Calculated properties

We ran revPBE0 on CdBe3S3Se (Pmm2) and found that its computed lowest direct band-gap energy E_dir is 4.429 eV. When RbLaS2 (R-3m) (on the lattice of RbLaSe2) is calculated with GW (G0W0@PBEsol), the computed lowest direct band-gap energy E_dir is 4.230 eV. When monoclinic ordered In0.625Al0.125Ga0.25P0.125As0.875 (Pm) ((100)-plane biaxial strain: -4.5%, cell clamped out of plane) is calculated with GW (G0W0@HSE06), the computed lowest direct band-gap energy E_dir is 1.212 eV. We ran HSE on monoclinic lead hafnium zirconium oxide PbHf2ZrO7 (P21/m) and found that its computed lowest direct band-gap energy E_dir is 4.604 eV.